Simulation summary

## sinoite (Si2ON2), Mn_Si defect
r2SCAN results
distance from the Mn atom to its nearest neighbour, O (charge -2): 1.92 Å
displacement of the Mn atom from the lattice site (charge -2): 0.19 Å

## β-Ga2O3, Mn_Ga defect, 4i site, CN = 6 (O), mean d = 2.00 Å
HSE06 results
distance from the Mn atom to its nearest neighbour, O (charge +2): 1.87 Å
displacement of the Mn atom from the lattice site (charge +2): 0.05 Å
distance from the Mn atom to its nearest neighbour, O (charge +1): 1.87 Å
displacement of the Mn atom from the lattice site (charge +1): 0.04 Å
distance from the Mn atom to its nearest neighbour, O (charge 0): 1.89 Å
displacement of the Mn atom from the lattice site (charge 0): 0.01 Å

## c-In2O3, Mn_In defect, 24d Wyckoff site with 6 oxygen neighbors, average site–O distance 2.19 Å
r2SCAN results
distance from the Mn atom to its nearest neighbour, O (charge +2): 1.85 Å
displacement of the Mn atom from the lattice site (charge +2): 0.03 Å
distance from the Mn atom to its nearest neighbour, O (charge +1): 1.93 Å
displacement of the Mn atom from the lattice site (charge +1): 0.04 Å
distance from the Mn atom to its nearest neighbour, O (charge 0): 1.93 Å
displacement of the Mn atom from the lattice site (charge 0): 0.09 Å

## t-ZrO2, Mn_Zr defect
HSE06 results
distance from the Mn atom to its nearest neighbour, O (charge 0): 1.86 Å
displacement of the Mn atom from the lattice site (charge 0): 0.38 Å
distance from the Mn atom to its nearest neighbour, O (charge -1): 1.90 Å
displacement of the Mn atom from the lattice site (charge -1): 0.31 Å
distance from the Mn atom to its nearest neighbour, O (charge -2): 2.12 Å
displacement of the Mn atom from the lattice site (charge -2): 0.01 Å

## ZnInGaO4 (space group R3m), Mn on Zn's site
HSE06 results
distance from the Mn atom to its nearest neighbour, O (charge +3): 1.70 Å
displacement of the Mn atom from the lattice site (charge +3): 0.07 Å
distance from the Mn atom to its nearest neighbour, O (charge +2): 1.81 Å
displacement of the Mn atom from the lattice site (charge +2): 0.19 Å
distance from the Mn atom to its nearest neighbour, O (charge +1): 1.89 Å
displacement of the Mn atom from the lattice site (charge +1): 0.18 Å

## monoclinic HfO2 (space group P21/c), Mn_i defect
r2SCAN results
distance from the Mn atom to its nearest neighbour, O (charge +4): 1.83 Å
distance from the Mn atom to its nearest neighbour, O (charge +3): 1.85 Å
distance from the Mn atom to its nearest neighbour, O (charge 0): 1.96 Å
distance from the Mn atom to its nearest neighbour, O (charge -1): 1.92 Å
distance from the Mn atom to its nearest neighbour, O (charge -2): 1.96 Å